DFT results

Calculations on Nb2BP in P63/mmc with DFT (PBEsol) (remark: without LO-TO splitting) yield a highest Γ-point phonon frequency of 626 cm^-1.
Calculations on GaAsO4 in C2221 with DFT (PBEsol) (remark: without LO-TO splitting) yield a highest Γ-point phonon frequency of 922 cm^-1.
With rev-vdW-DF2, we obtain for GeGaAsSe in P3m1 (remark: without LO-TO splitting) a highest Γ-point phonon frequency of 300 cm^-1.
Calculations on CoPd3 in I4/mmm, #139 with DFT (PBEsol) (remark: without LO-TO splitting) yield a highest Γ-point phonon frequency of 233 cm^-1.